Simulation summary

As substituting for Si at the coincidence interface of Si-terminated NiSi2(111) with N-terminated TiN(111), one solute atom per 0.88 nm², matched at 7:12 surface cells, rotated by 10.9°, TiN strained by -2.8% and -2.8% by r2SCAN (remark: not checked against measurements; an idealized interface, with no sites tried inside the TiN; the conductor would break within itself first; the fracture surfaces are metastable) -> substitutional-solute segregation energy to the NiSi₂ fracture surface from bulk NiSi₂ (negative for favorable segregation) -1.95 eV
SiC(CH3)(CHC(CH3)(O))(O) adsorbed on Rh(100) by rev-vdW-DF2 -> d(C_ads–Rh_surf), shortest 2.14 Å, d(O_ads–Rh_surf), shortest 2.07 Å, d(H_ads–Rh_surf), shortest 1.91 Å, d(Si_ads–Rh_surf), shortest 2.39 Å, longest C–C bond in the adsorbed species 1.52 Å, max. C-O bond length (adsorbate) 1.41 Å
Pd2Si (P-62m), Ni on Pd's site, the lowest of the inequivalent sites, rich limits set by the pure elements or spontaneous vacancies, ignoring other compounds by r2SCAN (remark: not checked against measurements) -> Ni impurity formation energy in the Pd-rich limit, referenced to bulk Ni 0.34 eV, Ni impurity formation energy in the Si-rich limit, referenced to bulk Ni -0.70 eV
hydrogen-passivated Si₀.₅Ge₀.₅(100)-2×1 surface with a single H bonded to every dimer atom, etch step (*Ge)(*GeH)(*Si)Si(OH) + H2O(g) + H2O(g) → (*Ge)(*Si)Si(OH)2 + *GeH2 + H2O(g) (H2O breaking the Si-Ge dimer bond, with a second H2O as the proton's relay), Si site with initial bond lengths Si–O 1.66 Å, Si–Si 2.36 Å, Si–Ge 2.40 and 2.46 Å, cleavage of the 2.46 Å bond, 1.22 nm² surface cell by transition-state theory on rev-vdW-DF2//r2SCAN+rVV10 (remark: r2SCAN+rVV10 missed its lab check on barriers; one random arrangement of the alloy; the saddle may be that of another motion) -> log10 k (k in s⁻¹, reaction from the adsorbed state, 25 °C) -2.9, log10 k (k in s⁻¹, reaction from the adsorbed state, 250 °C) 3.1, log10 k (k in s⁻¹, reaction from the adsorbed state, 600 °C) 6.3
amorphous In-Ga-O with In:Ga = 1:5, O atom (of a hydroxyl; neighbours Ga at 1.89 Å (which has 4 O), Ga at 1.91 Å (5 O); H at 0.972 Å; 0.97 Å from the defect) at interstitial H (charge -1; as a hydroxyl; nearest metals Ga at 2.5 Å, Ga at 2.6 Å, Ga at 2.8 Å, Ga at 3.0 Å and Ga at 3.2 Å) by LAK on r2SCAN geometries (remark: such values missed their lab check; a learned potential made the glass; metals trap two of the electrons, and in HSE06 such forms are almost never as stable as charge +1; includes a lasting rearrangement of the glass) -> ¹⁷O quadrupolar coupling constant C_Q 6.88 MHz, EFG tensor asymmetry 0.89
hydroxylated (1̄11) face of monoclinic-phase HfO₂ bearing 2.3 terminal and 2.3 bridging OH groups per square nanometer, C atom (in C2H6In; bonded to 3 H and In; one of 2 alike) of the adsorbed product of the step O-H* + InMe3 → O-InMe2* + CH4, 0.76 nm⁻² coverage by HSE06 ΔSCF on r2SCAN+rVV10 geometries (remark: not checked against measurements; the product may have lower forms) -> C 1s core-level shift relative to C bonded to 3 H and In in gas-phase InMe3 -0.47 eV
bilayer of GaSe-type GaInTe2 (Te-In-Ga-Te from the bottom) on GaSe-type GaInTe2 (Te-Ga-In-Te from the bottom) in AbbA AbbA stacking, atomic planes listed from the bottom, A/B/C for anions and a/b/c for cations by rev-vdW-DF2 (remark: not checked against measurements; sensitive to the choice of valence shells) -> total energy relative to the AbbA BccB-stacked bilayer 94.10 meV per unit cell, interlayer distance between facing atomic planes 4.105 Å
amorphous SiO₂ with 4.1 OH/nm², band of the bend of OH bonded to Si (mixed with the Si-O stretch of OH bonded to Si; the lower in wavenumber of 2 such; one mode per cell) at the reacting site before the step O-H* + O-SiH3* → (O)2SiH2* + H2 (earlier: SiH3(NiPr2) binds at O-H and loses NiPr2 as HNiPr2), cell area 1.5 nm² by r2SCAN+rVV10 (remark: such values missed their lab check in r2SCAN+rVV10; one small patch, and a learned potential made the glass) -> ν̃_harm 987 cm^-1